First-principles data

formula; space group; case; method; remark; net spin on the atom (in its Voronoi cell) [electrons]
4H-SiC; P63mc; nearest-neighbor P_{C}–B_{C} pair, 4H polytype, charge +1, spin 1/2, on the quasi-cubic site of C and the quasi-cubic site of C, about C1 symmetry, nucleus: C with 4 Si at 1.85 to 1.90 Å, 3.1 Å from the atom with the most spin; r2SCAN on HSE06 geometries; -; 0.037
monoclinic HfO2; P21/c; nearest-neighbor Ti_{Hf}–C_{O} pair, charge +1, spin 1/2, on the O site with 3 Hf at a mean 2.08 Å, about C1 symmetry, nucleus: O with 2 Hf at 2.01 to 2.02 Å and 1 Ti at 2.23 Å, 2.59 Å from the atom with the most spin; r2SCAN on HSE06 geometries; this charge is never the stable one; 0.042